Simulation summary

Formula, Symmetry, System, Method, Remark, Result
TaSnGaO₆, "P4₂nm, tetragonal", -, DFT-LDA, -, mean atomic volume 11.0 Å³ per atom
Zn₇Zr₄Li, "P2/m, monoclinic", -, r²SCAN, -, B0 103 GPa
Sr3Si2O7, P21/c, -, r²SCAN, -, B0 80 GPa
Ni₃Zr₃As₄, "I4̄3d, cubic", -, r²SCAN+rVV10, -, mean atomic volume 15.9 Å³ per atom
CrBa₃O₅, "I4/mcm, tetragonal", -, r²SCAN+U, -, B0 78 GPa
SnAlLiSiN₄, "P2₁/c, monoclinic", interstitial hydrogen atom (Hᵢ), r²SCAN, may include the filling of a band, H binding energy (one added atom) -1.92 eV
GeTeO₅, "P2₁/c, monoclinic", -, r²SCAN, -, calculated energy gap 1.39 eV
Ga₅Bi₃O₁₂, "Ia3̄d, cubic", (110) slab, r²SCAN, -, surface energy γ 1.28 J/m²
ReW₃La₃SrN₁₂, "R3, rhombohedral", -, r²SCAN, -, net magnetization 0.00 μB per atom
TlHf₂B₃, "P6̄m2, hexagonal", -, r²SCAN, -, formation enthalpy -0.76 eV atom⁻¹
Cu₃O₄, "C2/m, monoclinic", -, r²SCAN, the magnetic order is undecided, "largest local moment 0.25 Bohr magnetons; magnetization 0.16 T; magnitude of the spin polarisation of the Fermi-level density of states 55 %; lowest energy among non-FM spin configurations, referenced to FM 0.0 meV per magnetic atom"
Co₃Fe₄Sc, "P4/mmm, tetragonal", (104) slab, r²SCAN, -, surface energy γ 2.26 J/m²
Ag4Hg4V3O12(AsO4), C2, -, r²SCAN, -, rigidity modulus 13 GPa; E-modulus 36 GPa
SnIrMg, "F4̄3m, cubic", (111) slab, r²SCAN, -, surface energy γ 1.02 J/m²
ZrBi₂O₅, "Pnma, orthorhombic", (210) slab, r²SCAN, -, surface energy γ 0.70 J/m²
Na2Ti5O10, Cmcm, -, r²SCAN, -, formation enthalpy -3.03 eV atom⁻¹